Computed values

the gas-phase reaction Ti(NHMe)(OMe)3 → Ti(OMe)3 + NHMe was studied in ωB97M(2)//PBE0-D3(BJ) (remark: not checked against measurements), where its bond dissociation enthalpy at 298 K equals 313.8 kJ/mol.
Within r²SCAN+rVV10, the reaction O-H* + Ru(tmm)(CO)3 → O-Ru(CO)3(tmm·H)* (Ru(tmm)(CO)3 = tricarbonyl(trimethylenemethane)ruthenium) at a full inhibitor layer of acetylacetone (enol) (bound by Hacac + OH* → C5H7O2* + H2O; 3.6 per nm²), less one molecule per cell, on amorphous Al2O3 with 7.2 OH per nm² (1.11 nm² cell) (remark: not checked against measurements; one patch of a glass that a learned potential made; the slab has a lower form) is found to have a reaction energy (from the separated reactants to the adsorbed products) of 0.31 eV.
Within a collision-limit estimate on CCSD(T)//PBE0-D3(BJ) with Lindemann falloff, the gas-phase reaction cyclo[C(CH3)(SiI3)CHCHCHCH] → MeCp + SiI3 (remark: not checked against measurements) is found to have a log10 of an upper bound on the rate constant in s⁻¹ (300 °C, in 100 Pa of N2) of -4.5.
Within r²SCAN+rVV10, polar orthorhombic HfO2 with Si substituting for 6.25% of the cations ((001) film, in-plane biaxial strain -3%, a single quasi-random Hf30Si2O64 configuration, best (lowest) unconstrained path found for reversing P in 32 f.u.) (remark: not checked against measurements) is found to have a switching barrier of 27.5 meV per formula unit.
Ga on N's site in wurtzite GaN [P63mc] (charge +1, spin 3/2, about C3v symmetry, nucleus: Ga with 4 N at 1.96 to 1.97 Å, 3.27 Å from the atom with the most spin) was studied in HSE06 (remark: the isotropic part lacks core polarization), where its principal ⁶⁹Ga hyperfine value (smallest in size) equals -11.1 MHz, its principal ⁶⁹Ga hyperfine value (middle in size) equals -11.6 MHz and its principal ⁶⁹Ga hyperfine value (largest in size) equals -11.6 MHz.
AlCpCl adsorbed on Al/Ni-terminated NiAl(110) was studied in rev-vdW-DF2, where its net Bader charge on the adsorbate equals 0.21 e, its work function change on adsorption (one adsorbate per 0.94 nm²) equals -0.36 eV and its highest harmonic wavenumber of the adsorbate equals 3137 cm-1.
Si on Ga's site next to interstitial F in InGaZnO4 [P2/m] (Ga and Zn ordered in rows, charge +1, spin 1/2, about C1 symmetry, nucleus: Si with 4 O at 1.64 to 1.68 Å, part of the defect, 4.23 Å from the atom with the most spin) was studied in DD-PBE0 on HSE06 geometries (remark: a lower, rearranged state exists; the isotropic part lacks core polarization), where its isotropic ²⁹Si hyperfine coupling a equals 0.30 MHz and its axial ²⁹Si hyperfine coupling b (A∥ = a + 2b) equals -0.15 MHz.
SiF2(CH3)2 adsorbed on Ru(0001) was studied in r²SCAN+rVV10//rev-vdW-DF2 (remark: the same calculation in rev-vdW-DF2 missed its lab check on binding energies), where its harmonic free energy of adsorption at 10 Pa (200 °C) equals 0.59 eV, its harmonic free energy of adsorption at 10 Pa (300 °C) equals 0.82 eV and its harmonic free energy of adsorption at 10 Pa (400 °C) equals 1.05 eV.
Within HISS, Cl on O's site in amorphous In-Ga-Zn oxide (In:Ga:Zn = 4:2:3) (mean over sites) (remark: a learned potential made the glass; not checked against measurements) is found to have a reaction energy of filling the O vacancy (negative if favourable) (from ½Cl2, charge 0 when empty and +1 when filled, Fermi level at the conduction band minimum) of -1.58 eV and a reaction energy of filling the O vacancy (negative if favourable) (from ½Cl2, charge +2 when empty and +1 when filled, Fermi level at the conduction band minimum) of -1.90 eV.
a single Mo adatom on θ-TaN(0001), with a full layer of NH in the places of the next N (unreacted with the surface) was studied in PBEsol (remark: the same calculation in r2SCAN+rVV10 missed its lab check; rests on an intact structure that is metastable against reacting with the surface; an idealized termination), where its binding energy against the free atom (positive if bound) equals 3.70 eV.
the gas-phase reaction SiCl4 + HI → SiCl3I + HCl was studied in CCSD(T)//ωB97X-D3(BJ) (remark: the same calculation in ωB97M-V missed its lab check on activation energies; its basis overbinds saddles with such heavy atoms, so the barrier is probably too low), where its activation enthalpy at 298 K (from separated reactants, singlet path) equals 186.0 kJ/mol.
the second TS in the Ge-Si bond-breaking reaction of the SiGe model cluster GeH(GeH3)2-SiH3 with OH⁻(aq) (3 further explicit waters, etchant at 1 mol/L, direct path with no adduct; at this point: H transfer) was studied in ωB97M-V/SMD//B3LYP-D4, where its intrinsic atomic orbital charge on the central Ge equals 0.55 e and its intrinsic atomic orbital charge on the leaving Si equals 0.02 e.
N replacing O (N_O) in monoclinic ZrO2 (charge +2, spin 1/2, on the O site with 3 Zr at a mean 2.09 Å, about C1 symmetry, nucleus: O with 3 Zr at 2.07 to 2.18 Å, 2.63 Å from the atom with the most spin) was studied in HSE06 (remark: the sign means little, as η is near 1), where its quadrupole coupling eQVzz/h of ¹⁷O equals 0.62 MHz and its field-gradient asymmetry η equals 0.90.
Within rev-vdW-DF2//r²SCAN+rVV10, the etch step (*O)3SiF + H(g) → (*O)2SiF• + *OH (H• breaking the Si-O back bond, from the O side) on a-SiO2 with 4.1 OH/nm² (Si site with initial d(Si–F) = 1.58 Å and d(Si–O) = 1.60, 1.61, 1.63 Å, 1.45 nm² supercell) (remark: not checked against measurements; one patch of a glass that a learned potential made; one site of one small amorphous model; the reference surface relaxed to a lower form; the surface is metastable, as it has a lower form) is found to have an adsorption energy before reaction (negative if bound) of -0.09 eV and a reaction energy (from the separated reactants to the product) of -0.50 eV.
Within RPBE, a 2-atom Cu cluster on bare TiN(100) (unreacted with the surface) (remark: the same calculation in r2SCAN+rVV10 missed its lab check) is found to have an energy of the heaped or upright form less the flat-lying form of -0.09 eV.
Within HSE06-D3(BJ)//r²SCAN+rVV10, the reaction Mg(C5H5)2(g) + H* → MgC5H5* + C5H6(g) (exchange with a surface group; the molecule's C atom bonds to the surface group's H atom, and the rest of the molecule stays on the surface) at a surface Al atom on AlN (0001) face covered with adsorbed hydrogen (H on 3 of every 4 surface atoms, 1.00 nm² slab cell) (remark: not checked against measurements) is found to have an adsorption energy before reaction (negative if bound) of -1.96 eV.
Within ωB97M-V//ωB97X-D3(BJ), the gas-phase dissociative ionization e⁻ + HfH(vinyl)3 → HfH(vinyl)2 + C2H3⁺ + 2 e⁻ (remark: not checked against measurements) is found to have a thermochemical threshold energy at 0 K of 12.24 eV.
the first transition state in the aqueous cleavage of the Si-O bond of Si-OH at a corner of the cage Si4O6, whose other corners bear H (a cluster model of SiO2) by HF2⁻ (3 further explicit waters, etchant at 1 mol/L, associative path; at this point: Si-F forms and H transfer) was studied in ωB97M-V/SMD//B3LYP-D4, where its Si-O Wiberg bond order (bond to the leaving group) equals 0.85, its intrinsic atomic orbital charge on the central Si equals 1.89 e, its intrinsic atomic orbital charge on the leaving O equals -0.90 e and its Si-F Wiberg bond order (forming bond) equals 0.21.
Within r2SCAN, polar orthorhombic ZrO2 with Ce substituting for 12.5% of the cations (film orientation (001), biaxial strain 0%, alloy model: one Zr28Ce4O64 SQS, domain state: single, tensor axes: 1 = long axis, 3 = P direction from the fluorite reference) (remark: not checked against measurements) is found to have a piezoelectric constant d33,f of a clamped film (along its normal) of -4.27 pm/V.
Within r²SCAN + Landauer transport, silicon at the Σ11 [1-10](113) symmetrical tilt grain boundary in body-centered cubic molybdenum (solute in place of Mo, solute density per area 3.04 nm⁻²) (remark: this method missed its lab check on pure metals' clean boundaries; may not be converged) is found to have a specific resistance added to the clean boundary's of 0.267 fΩ m², a specific resistance of 1.12 fΩ m², a mean electron reflection probability of 57.9 % and a Landauer conductance per area of 0.5143 ×10¹⁵ S/m².
The removal of one surface atom as AlH(g) on initially clean Al(111) after adsorption of 3.6 H atoms per nm² (0.83 nm^2 surface supercell) was studied in rev-vdW-DF2//r²SCAN+rVV10 (remark: not checked against measurements; an upper bound), where its removal energy (at the easiest site found, with any ligands taken from the surface) equals 2.75 eV.
The reaction O-H* + Ru(EtCp)2 → O-Ru(EtCp)* + EtCpH (Ru(EtCp)2 = bis(ethylcyclopentadienyl)ruthenium) at a full inhibitor layer of (dimethylamino)trimethylsilane (bound by SiMe3(NMe2) + H* → SiC3H9* + C2H7N; 2.0 per nm²) on β-Si3N4(0001) with 6.0 OH and 6.0 NH per nm² (1.50 nm² cell) was studied in optB88-vdW//r²SCAN+rVV10 (remark: not checked against measurements; the slab has a lower form), where its reaction energy (from the separated reactants to the adsorbed products) equals 2.14 eV and its reaction energy (from the separated reactants to the separated products) equals 2.32 eV.
CH3CH* → CH3C* + H* on Ru/Si-terminated RuSi(110) with the CsCl structure was studied in optB88-vdW//rev-vdW-DF2 (remark: not checked against measurements), where its reaction energy (each species adsorbed separately) equals -0.15 eV.
one Nb atom on free-standing pristine monolayer 1T-SnS2 was studied in HSE06+rVV10 on r²SCAN+rVV10 geometries (remark: not checked against measurements; may not be converged; a trap on the path costs more to leave; assumes that the spin changes freely), where its barrier to pass through the sheet from where it lands equals 1.68 eV.
Within r²SCAN-D4//ωB97X-D3(BJ), gaseous BCl2(OMe) (name: dichloro(methoxy)borane) (remark: not checked against measurements; the ion is at best metastable) is found to have an adiabatic electron affinity of -0.11 eV and an anion vertical detachment energy of 1.72 eV.
gaseous SiH3(iPr-amd) (name: (N,N'-diisopropylacetamidinato)silane) was studied in binary-encounter-Bethe (BEB) theory on Hartree-Fock orbitals with an ωB97M-V threshold (remark: not checked against measurements), where its total electron-impact ionization cross section at 8 eV equals 0.00772 Å², its total electron-impact ionization cross section at 10 eV equals 0.376 Å², its total electron-impact ionization cross section at 12 eV equals 0.911 Å², its total electron-impact ionization cross section at 15 eV equals 3.04 Å², its total electron-impact ionization cross section at 20 eV equals 9.02 Å² and its total electron-impact ionization cross section at 30 eV equals 18.3 Å².
Within r²SCAN+rVV10, CO2 adsorbed on hydroxylated bixbyite Y2O3(111) with 3.1 × 10¹⁴ bridging OH per cm² (undissociated, 0.52 molecules/nm²) is found to have a shortest bond from adsorbate C to surface Y of 2.71 Å, a shortest bond from adsorbate O to surface Y of 2.37 Å, a shortest bond from adsorbate C to surface O of 1.36 Å and a largest change in C-O bond length on adsorption of 0.106 Å.
the reaction Ta(CH3)2* + H* → Ta(CH3)* + CH4* on Al-terminated Al3Ta(110) was studied in RPBE//rev-vdW-DF2 (remark: a lower minimum lies just before the saddle), where its activation barrier from the separately adsorbed reactants equals 0.70 eV.
Within rev-vdW-DF2, NiI2 on the (111) surface of nickel (remark: this method missed its lab check on binding energies) is found to have a harmonic free energy of adsorption at 10 Pa (200 °C) of -2.80 eV, a harmonic free energy of adsorption at 10 Pa (300 °C) of -2.53 eV and a harmonic free energy of adsorption at 10 Pa (400 °C) of -2.26 eV.
Within transition-state theory with Eckart tunneling on PBE0-D3(BJ)//ωB97X-D3(BJ) (ωB97X-V for some structures), the gas-phase reaction MoOF4 + Si(OH)2(OSiH3)2 → MoO(OSi(OH)(OSiH3)2)F3 + HF (second reactant: a molecular model of a geminal silanol; surface modeled: silica) (remark: not checked against measurements) is found to have a log10 of the rate constant in cm³ molecule⁻¹ s⁻¹ (100 °C, high-pressure limit) of -16.7, a log10 of the rate constant in cm³ molecule⁻¹ s⁻¹ (200 °C, high-pressure limit) of -16.6, a log10 of the rate constant in cm³ molecule⁻¹ s⁻¹ (300 °C, high-pressure limit) of -16.5 and a log10 of the rate constant in cm³ molecule⁻¹ s⁻¹ (400 °C, high-pressure limit) of -16.4.
An In atom (bonded to 5 O at 2.07 to 2.20 Å) in amorphous In-Ga-Zn oxide (In:Ga:Zn = 2:1:1) (defect-free, quenched sample 5) was studied in LAK on r²SCAN geometries (remark: such values missed their lab check, which had only other elements; a learned potential made the glass), where its quadrupole coupling C_Q of ¹¹⁵In equals 167 MHz.
Within a mean-field microkinetic model on r²SCAN+rVV10//rev-vdW-DF2 (worse than guessing on published processes), thermal ALD of RuAl on Al-terminated RuAl(100) from Ru(Me-amd)2(CO)2, then Al(CH3)3 (doses: 10 Pa for 2 s then 100 Pa for 10 s, with 5 s purges, Me-amd: N,N'-dimethylacetamidinate) (remark: this model missed its lab check; depends on steps whose barriers are unknown; growth from the precursor alone may be false; the precursor already loosens a ligand as it lands; the model has no sink for the precursor's carbon, so any that stays limits growth; no growth of RuAl, with solid C favoured; that may be false, as this functional puts deposition too far uphill; not yet steady) is found to have a net Al growth per cycle (200 °C) of 0.0068 atoms/nm² and a net Ru growth per cycle (200 °C) of 0.00 atoms/nm².